DFT results

Formula & Symmetry & Theory & Result & measured \\
\hline
NaNO2 & Imm2 & DD-RSH-CAM & theoretical smallest direct gap 8.152 eV & optical gap = 3.14 eV (293 K) \\
tetragonal Fe6Ga2C & #123 & GGA-PBEsol & volume 11 Å³/atom & - \\